## Ag-Cu compound Ag2Cu3, slab model of the (101) surface, thickness t ≈ 8 Å
vdW-DF-cx results
D(E) averaged from about 0.2 eV below to about 0.2 eV above EF: 0.335 states/eV per atom

## Ti-Ta-Ru compound Ti5TaRu6 in Immm, No. 71, (001) surface, d_slab = 6.5 Å
HISS results
remark: doubtful
D(E) averaged from about 0.2 eV below to about 0.2 eV above EF: 0.508 states/eV per atom

## calcium gold germanide Ca4Au2Ge in R-3m, No. 166, (10-11) surface, d_slab = 4.3 Å
r2SCAN+rVV10 results
D(E) averaged from about 0.2 eV below to about 0.2 eV above EF: 0.941 states/eV per atom

## (110)-oriented Ti2Nb2CN3 surface in P4/mmm, No. 123, d_slab = 4.3 Å
GGA-PBEsol results
D(E) averaged from about 0.2 eV below to about 0.2 eV above EF: 0.611 states/eV per atom

## copper germanide Cu5Ge in C2/m, No. 12
r²SCAN results
D(E) averaged from about 0.2 eV below to about 0.2 eV above EF: 0.284 states/eV per atom

## PtTa2Se6 in C2/m, sheet, 2 layers
r2SCAN+rVV10 results
D(E) averaged from about 0.2 eV below to about 0.2 eV above EF: 0.153 states/eV per atom

## Zr-Ag-Al compound ZrAgAl in Cmcm, No. 63
r²SCAN results
D(E) averaged from about 0.2 eV below to about 0.2 eV above EF: 0.435 states/eV per atom

## VMnCoSi in F-43m, (110) surface, 5.9 Å film
vdW-DF results
D(E) averaged from about 0.2 eV below to about 0.2 eV above EF: 0.836 states/eV per atom
electron spin polarization in an energy window around EF: -8.47 %
largest local spin magnetic moment μ_spin: 0.770 μB

## Ca4Sb2N in I4/mmm, (100) surface, 9.5 Å film
HSE results
D(E) averaged from about 0.2 eV below to about 0.2 eV above EF: 0.720 states/eV per atom

## Pd in R-3m, (0001) surface, 13.6 Å film
rVV10 results
D(E) averaged from about 0.2 eV below to about 0.2 eV above EF: 2.310 states/eV per atom

## Y5ZrSb6 in C2/m, (010) surface, 6.4 Å film
r²SCAN results
D(E) averaged from about 0.2 eV below to about 0.2 eV above EF: 0.576 states/eV per atom

## PtNi2, (001) film, about 11 Å thick, with Fe for the outermost Ni
GGA-PBEsol results
D(E) averaged from about 0.2 eV below to about 0.2 eV above EF: 1.279 states/eV per atom
electron spin polarization in an energy window around EF: -59.47 %
largest local spin magnetic moment μ_spin: 3.151 μB